First-principles data

crystal & space group & system & functional & remark & result & expt. \\
\hline
InB$_{4}$N$_{4}$P & R3m & - & HSE06 hybrid DFT & - & E$_{f}$ -0.14 eV/atom & - \\
(110)-oriented V$_{3}$AsN surface & Cmcm & d$_{slab}$ = 11.7 Å & DFT (PBEsol) & doubtful: the cells may differ in a second way, such as a distortion that only some of them made, so their differences needn't come from the stated change & N(E) within ~0.2 eV of E$_{F}$ 0.783 states/eV per atom & - \\
WPdAu3 & Cm & - & EAM (force field) & - & mean atomic volume 16.9 Å³/atom & - \\
Sn4GeS4Se & Cm & In substituting for Sn (site 1 of 4), 1 in 12 & DFT-LDA & doubtful: it includes the strain energy of another functional's geometry & substitution energy 0.21 eV & - \\
MgCdZn$_{6}$O$_{8}$ & Pm & point defect $\mathrm{V_{O}}$[0] (site 1 of 8), cell size N$_{atoms}$ = 32 & DD-r2SCANH & - & theoretical largest E$_{g}$ near the Fermi energy 3.174 eV; theoretical ε(lowest unoccupied) − ε(highest occupied) 3.174 eV & - \\
Sr$_{3}$Pd$_{3}$Si & P$\bar{1}$ & point defect $\mathrm{V_{Si}}$[0], cell size N$_{atoms}$ = 28 & HSE06 hybrid DFT & doubtful: the average over energy may be far from the value at the Fermi level itself, and can even change the other way & N(E) within ~0.4 eV of E$_{F}$ 0.388 states/eV per atom & - \\
CaY$_{8}$ & I4/mmm & point defect $\mathrm{C_{i}}$[0], 27-atom simulation cell, Y-rich chemical potentials & r2SCAN meta-GGA & - & E$_{f}$ -1.13 eV & - \\
Mn2Fe3 & C2/m & (100) surface, 17.2 Å film & DFT (PBEsol) & - & work function 4.19 eV & - \\
Ca$_{2}$LaYGa$_{4}$Si$_{3}$Ge & Cm & - & MACE-MPA-0 (machine-learned potential) & - & isotropic shear modulus μ (Hill approximation) 39.86 GPa; VRH-averaged elastic modulus E 97.47 GPa; highest zone-center phonon frequency of the computed cell 318.1 1/cm; mixing energy relative to Ca$_{2}$LaYGa$_{4}$Si$_{4}$ and Ca$_{2}$LaYGa$_{4}$Ge$_{4}$ in the C2/m structure 0.016 meV/atom; Poisson's ratio (Voigt–Reuss–Hill average) 0.223; longitudinal wave velocity of the polycrystalline aggregate 4.887 km s⁻¹ & - \\
(100)-oriented Ca$_{2}$Al$_{3}$ surface & Fdd2 & d$_{slab}$ = 5.1 Å & DFT (PBEsol) & - & surface energy 0.91 J m-2 & - \\
NiAg$_{8}$ & I4/mmm & point defect $\mathrm{Au_{Ag}}$ (next to 10 Ag and 2 Ni), 1 of 24 replaced & v2-sregTM & - & N(E) within ~0.4 eV of E$_{F}$ 0.423 states/eV per atom & - \\
(010)-oriented Rh$_{2}$CuAl$_{8}$ surface & C2/m & d$_{slab}$ = 20.4 Å & OFR2 & - & N(E) within ~0.2 eV of E$_{F}$ 0.343 states/eV per atom & - \\
(100)-oriented ordered Mg$_{0.2}$Cd$_{0.8}$Se surface & I$\bar{4}$ & d$_{slab}$ = 4.8 Å & HISS & - & theoretical VBM–CBM gap 2.72 eV & - \\
In$_{8}$TeS$_{2}$Se$_{5}$ & Pm & ultrathin sheet, number of layers: 2 & r2SCAN+D4 & - & cleavage energy E$_{cl}$ 0.22 J m-2 & - \\
RuAsSe & P2$_{1}$/c & - & PET-OMat-S (machine-learned potential) & - & E$_{f}$ -0.40 eV/atom & - \\
(010)-oriented CoAl$_{2}$Si$_{2}$ surface & C2/m & d$_{slab}$ = 7.3 Å & HSE06 hybrid DFT & doubtful: it includes the strain energy of another functional's geometry & surface energy 1.43 J m-2 & - \\
SrSnO$_{3}$ (strontium tin oxide) & R$\bar{3}$c & - & HISS & - & theoretical VBM–CBM gap 4.57 eV & SrSnO3 (perovskite, Pnma): optical gap = 4.06 eV \\
(100)-oriented Au$_{3}$CuIn surface & Pmmn & d$_{slab}$ = 8.3 Å & r2SCAN+SOC & - & work function 4.58 eV & - \\
(100)-oriented AgCuSb surface & P4/nmm & d$_{slab}$ = 12.5 Å & r2SCAN+SOC & - & N(E) within ~0.2 eV of E$_{F}$ 0.335 states/eV per atom & - \\
(001)-oriented MgScGa surface & Pnma & d$_{slab}$ = 4.1 Å & DFT-LDA & - & N(E) within ~0.2 eV of E$_{F}$ 1.289 states/eV per atom & - \\
(10$\bar{1}$0)-oriented ScRh$_{4}$Ga$_{3}$ surface & R$\bar{3}$m & d$_{slab}$ = 5.0 Å & HSEsol & - & work function 4.35 eV & - \\
Ni2GaO4 & I41/amd & Pt substituting for Ni, 1 in 8 & MS-PBEl & - & N(E) within ~0.4 eV of E$_{F}$ 0.271 states/eV per atom; spin polarization around the Fermi energy 95.64 %; total magnetization of the cell 12 Bohr magnetons; largest single-site spin moment (m$_{max}$) 1.594 Bohr magnetons & - \\
Cu$_{2}$HgGeS$_{2}$Se$_{2}$ & C2 & point defect $\mathrm{Te_{Se}}$, 1 of 8 replaced & DFT-LDA & - & theoretical ε(lowest unoccupied) − ε(highest occupied) 0.040 eV & - \\
(0001)-oriented AgCu$_{8}$ surface & R$\bar{3}$ & d$_{slab}$ = 18.8 Å & BLYP & doubtful: it includes the strain energy of another functional's geometry & surface energy 1.14 J m-2 & - \\
tetragonal Mn2YSi2 & I4/mmm & (100) surface, 5.8 Å thick film & DFT (PBEsol) & - & surface energy 2.33 J m-2 & - \\
RhCoRu$_{2}$Ni$_{2}$ & Cm & - & r2SCAN+rVV10 & doubtful: it includes the strain energy of another functional's geometry & E$_{f}$ 0.14 eV/atom & - \\
(110)-oriented Mn$_{2}$Au$_{3}$Al surface & P4mm & d$_{slab}$ = 7.1 Å & DFT (PBEsol) & - & magnetic moment 1.36 μB/atom & - \\
Heusler MnRu$_{2}$Ga & Fm$\bar{3}$m & point defect $\mathrm{In_{Ga}}$, 1 of 8 replaced & r2SCAN meta-GGA & not the ground state & N(E) within ~0.4 eV of E$_{F}$ 0.524 states/eV per atom; spin polarization around the Fermi energy 59.91 %; total magnetization of the cell 17.9 Bohr magnetons; largest single-site spin moment (m$_{max}$) 3.181 Bohr magnetons & - \\
Cu8Al & - & (100) film, about 8 Å thick ({110} on the underlying cubic axes), with Ag for the outermost Cu & SOGGA & doubtful & N(E) within ~0.2 eV of E$_{F}$ 0.299 states/eV per atom & - \\
SrMoF$_{6}$ & R$\bar{3}$ & point defect $\mathrm{Bi_{Mo}}$, 1 of 4 replaced & r2SCAN meta-GGA & doubtful: two programs disagree under PBEsol & a-axis length 6.113 Å; per-atom volume change ΔV/V$_{0}$ 0.067 % & - \\
Ti3Ta2NbRu6 & P4mm & Mo substituting for Ta (site 2 of 2), 1 in 4 & HSE06 hybrid DFT & - & N(E) within ~0.4 eV of E$_{F}$ 0.550 states/eV per atom & - \\
GaAl$_{2}$C & P6$_{3}$/mmc & point defect $\mathrm{Si_{Ga}}$, 5.56% Si substitution & r2SCAN meta-GGA & - & a-axis length 3.052 Å; cell length c 13.19 Å; average nearest-neighbor distance at the 12-coordinate dopant site 2.928 Å; per-atom volume change ΔV/V$_{0}$ -0.240 % & - \\